Calculated properties

Calculations on KRhPtSb2 (P4/nmm) with r2SCAN yield an average volume per atom of 25.6 Å³ per atom.
With PBE, we obtain for AgMnO6Sb (No. 149) a maximum local magnetic moment of 1.87 Bohr magnetons, a μ0M of 0.14 T, an absolute spin polarisation at the Fermi level of 62 % and an energetic preference for ferromagnetism over the lowest-lying alternative ordering of 38 meV per magnetic atom.